First-principles data

A neutral titanium-site vacancy (V<sub>Ti</sub>) (next to 3 Cu, 6 Ga and 4 Ti) in Ti<sub>3</sub>CuGa<sub>3</sub> in C2/m (pure-element reservoirs, 42-atom supercell) was studied in MACE-MPA-0 (machine-learned potential), where its E<sub>f</sub> equals 1.8 eV. C substituting for O (site 1 of 2) in ZnTa2O6 in P42/mnm (1 in 24) was studied in r2SCAN+D3(BJ), where its net spin magnetic moment per cell equals 2 μB and its largest single-site spin moment (m<sub>max</sub>) equals 1.016 μB. A neutral selenium-site vacancy (V<sub>Se</sub>) in MoSeTe in P6<sub>3</sub>mc (pure-element reservoirs, 24-atom supercell) was studied in MACE-MPA-0 (machine-learned potential) (remark: doubtful: it includes the strain energy of another functional's geometry), where its E<sub>f</sub> equals 2.8 eV. The (001) face of oP10-CrB<sub>4</sub> (5.7 Å thin film) was studied in r²SCAN, where its average DOS within approximately ±0.2 eV of the Fermi level equals 0.468 states/eV per atom. Within HSE06+D3(BJ), a germanium-on-tungsten substitution (Ge<sub>W</sub>) in 2H-WSe<sub>2</sub> (substituted fraction x = 1/18) is found to have a computed E<sub>LUMO</sub> − E<sub>HOMO</sub> of 0.455 eV, a net spin magnetic moment per cell of 2 μB and a largest single-site spin moment (m<sub>max</sub>) of 0.204 μB. InGeS<sub>3</sub> in C2/m was studied in r2SCAN+D3(BJ), where its electron band mass equals 0.31 m_e. Ti3TaAl2C2 in P3m1 was studied in PBEsol, where its average DOS within approximately ±0.4 eV of the Fermi level equals 0.376 states/eV per atom. Within PBEsol, BaSrAl<sub>2</sub>Nb<sub>2</sub>O<sub>10</sub> in C2 is found to have an enthalpy of mixing ΔH<sub>mix</sub> from the C2/c end members SrAlNbO<sub>5</sub> and BaAlNbO<sub>5</sub> of -0.998 meV atom⁻¹. The (010) face of Zr<sub>2</sub>CoGa in P2<sub>1</sub>/m (5.6 Å thin film) was studied in vdW-DF3-opt2, where its E<sub>vac</sub> − E<sub>F</sub> equals 4.1 eV. Within HSE06, the (10-10) face of Cu<sub>5</sub>Al in P-62m (11.5 Å thin film) is found to have a computed electronic band gap of 0.0 eV. Nb substituting for Cu in T′-La2CuO4 in I4/mmm (1 in 5) was studied in HSE06, where its average DOS within approximately ±0.4 eV of the Fermi level equals 0.141 states/eV per atom. The (001) face of Al in P4<sub>1</sub>32 (6.9 Å thin film) was studied in HSE06, where its E<sub>vac</sub> − E<sub>F</sub> equals 4.2 eV. In experiments on Al (fcc, Fm-3m), the work function is 4.41 eV ((001) face).